PBEsol gives MnCd<sub>6</sub> (Cmcm) a density of states N(E) averaged over approximately E<sub>F</sub> ± 0.4 eV of 0.515 states/eV per atom, a spin polarization near the Fermi level of -41.96 % and a highest spin moment of any atom of 3.251 Bohr magnetons.
HSE06 predicts that CaScGa (P4/nmm) (remark: doubtful: the average over energy may be far from the value at the Fermi level itself, and can even change the other way) has a density of states N(E) averaged over approximately E<sub>F</sub> ± 0.4 eV of 0.414 states/eV per atom.
LDA gives neutral Al<sub>Mg</sub> in MgLaGa<sub>2</sub>Al (I-4m2) (25-site supercell) a density of states N(E) averaged over approximately E<sub>F</sub> ± 0.4 eV of 0.416 states/eV per atom.
rVV10 gives Ni substituting for Pt (5-fold site) in SrPt3Ga4 (P4/mmm) (16.7% Ni) a density of states N(E) averaged over approximately E<sub>F</sub> ± 0.4 eV of 0.469 states/eV per atom.
r2SCAN gives CoSi<sub>4</sub> (P3<sub>1</sub>21) a density of states N(E) averaged over approximately E<sub>F</sub> ± 0.4 eV of 0.210 states/eV per atom.
HSE06 predicts that neutral v<sub>N</sub> (site 2 of 3) in Hf<sub>2</sub>Zr<sub>3</sub>C<sub>2</sub>N<sub>3</sub> (Cm) (30-site supercell) has a density of states N(E) averaged over approximately E<sub>F</sub> ± 0.4 eV of 0.223 states/eV per atom.
PBEsol predicts that neutral Ar<sub>i</sub> in Mg<sub>12</sub>AuIn<sub>3</sub> (P4/mmm) (32-site supercell) has a density of states N(E) averaged over approximately E<sub>F</sub> ± 0.4 eV of 0.397 states/eV per atom.
PBEsol+SOC predicts that praseodymium cobalt silicide (PrCo2Si2) (I4/mmm) has a density of states N(E) averaged over approximately E<sub>F</sub> ± 0.4 eV of 1.777 states/eV per atom, a highest spin moment of any atom of 1.706 Bohr magnetons and a largest single-atom μ<sub>orb</sub> (magnitude) of 1.420 Bohr magnetons.
WC predicts that Li<sub>Sn</sub> in Cu3Au-type Pt<sub>3</sub>Sn (1/8 substitution) has a density of states N(E) averaged over approximately E<sub>F</sub> ± 0.4 eV of 0.453 states/eV per atom.
HSE06 gives NiSnSb (Pmn2<sub>1</sub>) (remark: doubtful: it relaxed to a cell whose proportions differ from the given one's by over 8%) a density of states N(E) averaged over approximately E<sub>F</sub> ± 0.4 eV of 0.250 states/eV per atom.
HSE06 predicts that La<sub>Sr</sub> (site 2 of 2) in Sr<sub>3</sub>ScTi<sub>2</sub>O<sub>9</sub> (P-3m1) (1/6 substitution) has a density of states N(E) averaged over approximately E<sub>F</sub> ± 0.4 eV of 0.288 states/eV per atom.
optPBE-vdW predicts that NpSi<sub>2</sub> (C2/c) has a density of states N(E) averaged over approximately E<sub>F</sub> ± 0.4 eV of 1.676 states/eV per atom and a highest spin moment of any atom of 3.519 Bohr magnetons.
HSE06 predicts that Pt<sub>Pd</sub> (site 1 of 4) in Ca<sub>2</sub>Pd<sub>9</sub>Bi (P4/mmm) (1/18 substitution) has a density of states N(E) averaged over approximately E<sub>F</sub> ± 0.4 eV of 0.362 states/eV per atom.
OFR2 predicts that Pb substituting for Si (next to 6 Hf and 2 Si) in HfSi2 (C2/c) (1 in 20) has a density of states N(E) averaged over approximately E<sub>F</sub> ± 0.4 eV of 0.280 states/eV per atom.
WC gives PdIn<sub>2</sub> (Fddd) a density of states N(E) averaged over approximately E<sub>F</sub> ± 0.4 eV of 0.358 states/eV per atom.
r²SCAN+D3(BJ) predicts that Mg<sub>Ru</sub> in orthorhombic RuB<sub>2</sub> (1/8 substitution) has a density of states N(E) averaged over approximately E<sub>F</sub> ± 0.4 eV of 0.237 states/eV per atom.
r²SCAN+D4 predicts that neutral N<sub>i</sub> in Au<sub>6</sub>Si (P4/mmm) (28-site supercell) has a density of states N(E) averaged over approximately E<sub>F</sub> ± 0.4 eV of 0.288 states/eV per atom.
rVV10 predicts that a neutral Fe vacancy (11-fold site) in Fe3GeTe2 (P63/mmc) (36-atom cell) has a density of states N(E) averaged over approximately E<sub>F</sub> ± 0.4 eV of 0.823 states/eV per atom, a spin polarization near the Fermi level of -18.65 %, a net magnetic moment of the simulation cell (spin only) of 35.03 Bohr magnetons and a highest spin moment of any atom of 2.436 Bohr magnetons.
HSE06 predicts that neutral As<sub>i</sub> in NpAs<sub>2</sub> (P4/nmm) (24-site supercell) has a density of states N(E) averaged over approximately E<sub>F</sub> ± 0.4 eV of 0.328 states/eV per atom, a spin polarization near the Fermi level of 11.24 %, a net magnetic moment of the simulation cell (spin only) of 26.79 Bohr magnetons and a highest spin moment of any atom of 3.323 Bohr magnetons.
r2SCAN predicts that ordered ZrRh<sub>6</sub>Al<sub>0.5</sub>Ga<sub>0.5</sub> (I4/mmm) has a density of states N(E) averaged over approximately E<sub>F</sub> ± 0.4 eV of 0.799 states/eV per atom and a mixing energy relative to ZrRh<sub>6</sub>Ga and ZrRh<sub>6</sub>Al in the P4/mmm structure of -1.232 meV per atom.
vdW-DF2 gives FeGa4Al (I4/mcm) a density of states N(E) averaged over approximately E<sub>F</sub> ± 0.4 eV of 0.607 states/eV per atom, a spin polarization near the Fermi level of -37.78 % and a highest spin moment of any atom of 1.302 Bohr magnetons.
PBEsol predicts that a vanadium substitutional on Co in B2 CoAl (Pm-3m) (1/16 substitution) has a density of states N(E) averaged over approximately E<sub>F</sub> ± 0.4 eV of 0.492 states/eV per atom, a spin polarization near the Fermi level of 7.90 %, a net magnetic moment of the simulation cell (spin only) of 3.356 Bohr magnetons and a highest spin moment of any atom of 1.769 Bohr magnetons.
r²SCAN+rVV10 predicts that Mn<sub>Fe</sub> in FePt<sub>3</sub> (P4/mmm) (1/8 substitution) has a density of states N(E) averaged over approximately E<sub>F</sub> ± 0.4 eV of 0.689 states/eV per atom, a spin polarization near the Fermi level of -4.76 %, a net magnetic moment of the simulation cell (spin only) of 0.171 Bohr magnetons and a highest spin moment of any atom of 4.200 Bohr magnetons.
vdW-DF3-opt1 gives W substituting for Mo (site 2 of 6) in Nb2Mo6C3N5 (P3m1) (16.7% W) a density of states N(E) averaged over approximately E<sub>F</sub> ± 0.4 eV of 0.329 states/eV per atom.
mBEEF gives MoCu (P4/mmm) a density of states N(E) averaged over approximately E<sub>F</sub> ± 0.4 eV of 0.670 states/eV per atom.
r²SCAN+rVV10 gives Co substituting for Fe in LaCrFeP2 (I-4m2) (1 in 5) (remark: doubtful) a density of states N(E) averaged over approximately E<sub>F</sub> ± 0.4 eV of 0.450 states/eV per atom, a spin polarization near the Fermi level of -6.15 %, a net magnetic moment of the simulation cell (spin only) of 17.21 Bohr magnetons and a highest spin moment of any atom of 2.107 Bohr magnetons.
MS-PBEl predicts that neutral Sn<sub>Te</sub> (next to 2 Hg, 1 Pb and 3 Sn) in Pb<sub>2</sub>Sn<sub>3</sub>HgTe<sub>6</sub> (P-1) (36-site supercell) has a density of states N(E) averaged over approximately E<sub>F</sub> ± 0.4 eV of 0.298 states/eV per atom.
PBEsol+SOC gives Au<sub>Cu</sub> in CuAl<sub>2</sub>O<sub>4</sub> (I4<sub>1</sub>/amd) (1/4 substitution) a density of states N(E) averaged over approximately E<sub>F</sub> ± 0.4 eV of 0.514 states/eV per atom, a net magnetic moment of the simulation cell (spin only) of 3.636 Bohr magnetons, a highest spin moment of any atom of 0.640 Bohr magnetons and a largest single-atom μ<sub>orb</sub> (magnitude) of 0.195 Bohr magnetons.
HISS predicts that TaW3Mo4Ru4Pt4 (Immm) has a density of states N(E) averaged over approximately E<sub>F</sub> ± 0.4 eV of 0.421 states/eV per atom and a mixing energy relative to WMoRuPt and TaMoRuPt in the Pmmm structure of -4.170 meV per atom.
r2SCAN predicts that neutral S<sub>N</sub> in Y<sub>4</sub>CNS<sub>2</sub> (P-3m1) (32-site supercell) has a density of states N(E) averaged over approximately E<sub>F</sub> ± 0.4 eV of 0.225 states/eV per atom.
LDA predicts that neutral Mn<sub>Te</sub> in CuMnTe<sub>2</sub> (P-4m2) (32-site supercell) has a density of states N(E) averaged over approximately E<sub>F</sub> ± 0.4 eV of 0.452 states/eV per atom, a spin polarization near the Fermi level of 61.97 %, a net magnetic moment of the simulation cell (spin only) of 39.01 Bohr magnetons and a highest spin moment of any atom of 4.603 Bohr magnetons.
LDA predicts that A15 Nb<sub>3</sub>Ga has a density of states N(E) averaged over approximately E<sub>F</sub> ± 0.4 eV of 1.279 states/eV per atom.